Calculated properties

According to PBEsol on HSE06 geometries, the S(Si)-Se(Si) complex in Si (charge +1, spin 1/2, about C3v symmetry, nucleus: Si with 1 S at 2.29 Å and 3 Si at 2.33 to 2.36 Å, with the most spin, mean of 3 alike) (remark: probably depends on the cell's size; sensitive to the k-mesh) has a local spin population from Voronoi analysis of 0.048 electrons.

At the r²SCAN on HSE06 geometries level, Ca on Hf's site next to Nb on Hf's site in monoclinic HfO2 (P21/c) (charge -2, spin 1/2, about C1 symmetry, nucleus: Hf with 7 O at 2.04 to 2.24 Å, 3.59 Å from the atom with the most spin) shows a local spin population from Voronoi analysis of 0.002 electrons.

At the PBEsol on HSE06 geometries level, the La(Al)-Y(Al) complex in α-Al₂O₃ (charge +1, spin 1/2, about C1 symmetry, nucleus: Y with 10 O at 2.02 to 3.06 Å, part of the defect, 2.51 Å from the atom with the most spin) shows a local spin population from Voronoi analysis of -0.004 electrons.

According to r²SCAN on HSE06 geometries, the Mg(Hf)-W(Hf) complex in ordered Hf₀.₅Zr₀.₅O₂ (Pc) (polar orthorhombic phase, Hf and Zr in alternate (001) planes, charge -1, spin 1/2, about C1 symmetry, nucleus: O with 1 W at 1.92 Å and 2 Zr at 2.11 to 2.19 Å, 1.92 Å from the atom with the most spin) has a local spin population from Voronoi analysis of 0.020 electrons.

According to DD-PBE0 on HSE06 geometries, the Ti(Al)-Zn(Al) complex in AlN (charge -1, spin 1/2, about Cs symmetry, nucleus: Al with 4 N at 1.85 to 1.90 Å, 3.19 Å from the atom with the most spin, mean of 2 alike) has a local spin population from Voronoi analysis of 0.005 electrons.

At the PBEsol on HSE06 geometries level, the complex formed by carbon-site fluorine and silicon-site vanadium in 4H-CSi (4H polytype, charge 0, spin 1, on the hexagonal site of Si and the quasi-cubic site of C, about Cs symmetry, nucleus: Si with 4 C at 1.85 to 1.91 Å, 3.07 Å from the atom with the most spin, mean of 2 alike) shows a local spin population from Voronoi analysis of 0.013 electrons.

At the r²SCAN on HSE06 geometries level, interstitial W in zinc-blende GaAs (F-43m) (charge +3, spin 3/2, about Td symmetry, nucleus: W with 4 Ga at 2.69 to 2.70 Å and 6 As at 2.80 to 2.81 Å, part of the defect and with the most spin) shows a local spin population from Voronoi analysis of 2.022 electrons.

According to DD-PBE0 on HSE06 geometries, the Si(Zr)-Si(Zr) complex in monoclinic O₂Zr (charge +1, spin 1/2, about C1 symmetry, nucleus: Si with 6 O at 1.77 to 1.90 Å, part of the defect, 5.01 Å from the atom with the most spin) has a local spin population from Voronoi analysis of 0.000 electrons.